{"compound": "thermal ALD of Ru on Ru(0001) using Ru(CO)₅ and N₂O", "system": "doses: 10 Pa for 2 s then 100 Pa for 10 s, with 5 s purges", "method": "a mean-field microkinetic model on optB88-vdW//rev-vdW-DF2 (worse than guessing on published processes)", "remark": "this model missed its lab check; the model has no sink for the precursor's carbon, so any that stays limits growth; unlimited, CVD-like growth from an endless supply of gas, with solid C favoured", "net Ru growth per cycle at 100 °C [atoms/nm²]": 8.7, "net Ru growth per cycle at 200 °C [atoms/nm²]": 5600, "net Ru growth per cycle at 300 °C [atoms/nm²]": 140000, "net Ru growth per cycle at 400 °C [atoms/nm²]": 130000}
{"compound": "thermal ALD of RuSi on Ru/Si-terminated CsCl-type RuSi(110) from Ru(acac)3, then SiH4", "system": "doses: 10 Pa for 2 s then 100 Pa for 10 s, with 5 s purges, acac: acetylacetonate", "method": "a mean-field microkinetic model on RPBE//rev-vdW-DF2 (worse than guessing on published processes)", "remark": "this model missed its lab check; the model has no sink for the precursor's carbon, so any that stays limits growth; saturation is unsure, as dense layers rebuild the surface; no growth of RuSi; that may be false, as this functional puts deposition too far uphill", "net Ru growth per cycle at 100 °C [atoms/nm²]": 0.00, "net Si growth per cycle at 100 °C [atoms/nm²]": 0.00, "net Ru growth per cycle at 200 °C [atoms/nm²]": 0.00, "net Si growth per cycle at 200 °C [atoms/nm²]": 0.00, "net Ru growth per cycle at 300 °C [atoms/nm²]": 0.00, "net Si growth per cycle at 300 °C [atoms/nm²]": 0.00}